First-principles data

Q: What does TASK on r2SCAN geometries give for Si-substituted β-Ga₂O₃ (C2/m, Si on Ga sites, Si/(Si+Ga) = 4.17 at.%, 1.6×10²¹ cm⁻³) (periodic array of neutral dopants, site beside 4 O, at the undoped r2SCAN lattice, site symmetry m, no spin-orbit coupling) (remark: not checked against measurements)?
A: The penetration of the Fermi level into the conduction band of the impurity-free host with as many electrons in a uniform positive background is 1.288 eV.

Task: estimate the TASK on r2SCAN geometries result for Hf-substituted β-Ga₂O₃ (C2/m, Hf on Ga sites, Hf/(Hf+Ga) = 8.33 at.%, 3.2×10²¹ cm⁻³) (periodic array of neutral dopants, site beside 6 O, at the undoped r2SCAN lattice, no spin-orbit coupling) (remark: not checked against measurements).
Answer: Fermi level position above the CBM 1.696 eV

Task: estimate the r²SCAN result for SiGe (F-43m) with Bi on 3.7% of the Ge sites (8.7×10²⁰ cm⁻³) (ordered alloy, periodic array of neutral dopants, at the undoped r2SCAN lattice, no spin-orbit coupling) (remark: not checked against measurements).
Answer: penetration of the Fermi level into the conduction band of the impurity-free host with as many electrons in a uniform positive background 0.260 eV

Q: What does HSE06 on r2SCAN geometries give for Sc-substituted ZnO (P63mc, Zn-site dopant fraction 2.78%, dopant concentration 1.2×10²¹ cm⁻³) (periodic array of neutral dopants, at the undoped r2SCAN lattice, no spin-orbit coupling) (remark: not checked against measurements)?
A: The Fermi level position above the CBM is 1.185 eV.